{"formula": "ScBiS3", "sg": "P21/m, #11", "case": "temperature: 300", "xc": "r²SCAN+rVV10", "lattice thermal conductivity κ_L in the c direction at 300 K from the phonon BTE with the r2SCAN functional [W/m-K]": 1.47}
{"formula": "ThW6S8", "sg": "R-3", "xc": "r²SCAN", "average volume per atom [Å^3/atom]": 18.4}
{"formula": "CuPb4Se4I", "sg": "P3m1, #156", "xc": "HSEsol", "computed minimum direct band gap [eV]": 0.89, "mass per unit volume [g/cc]": 7.90, "E_hull (compound itself excluded from the hull) [meV per atom]": 26}
{"formula": "Cr2Ti3GeO11", "sg": "P-1", "xc": "r²SCAN+U, with HSE06's ε∞", "frequency of the highest optical mode at the Γ point (LO–TO splitting included) [1/cm]": 869, "static birefringence": 1.90}